DFT results

formula	symmetry	case	method	remark	result
LaNiSn	Pnma	r2SCAN structure, axes b < c < a	HSE06	-	Sharvin conductance per unit area through the (001) plane 0.250 ×10¹⁵ S/m²; Sharvin conductance per unit area through the (100) plane 0.357 ×10¹⁵ S/m²; Sharvin conductance per unit area through the (010) plane 0.362 ×10¹⁵ S/m²; Sharvin conductance per unit area through the (110) plane 0.349 ×10¹⁵ S/m²; Sharvin conductance per unit area through the (101) plane 0.318 ×10¹⁵ S/m²; Sharvin conductance per unit area through the (011) plane 0.329 ×10¹⁵ S/m²
one Ca atom on free-standing graphene with a four-atom hole (one C and its three neighbours) whose 6 rim atoms each carry one H	-	where it lands, in a periodic sheet of 74 atoms	r2SCAN+rVV10	-	work function on the side with the atom 3.62 eV
the reaction CoH(PF3)2* → CoH(PF3)* + PF3* on Co(0001)	-	-	harmonic transition-state theory on RPBE//rev-vdW-DF2	a ligand is bound by another atom than usual; an earlier saddle may be higher; the saddle is mainly another motion than the bond's breaking	log10 k_b (s⁻¹ per site, unit coverages) at 300 °C 7.2
isolated neutral Al–Ni atom pair	-	zero of energy at infinitely separated atoms, lowest electronic state obtained	scalar-relativistic r2SCAN	not checked against measurements	pair interaction energy at an interatomic distance of 1.8 Å -1.330 eV; pair interaction energy at an interatomic distance of 2 Å -2.020 eV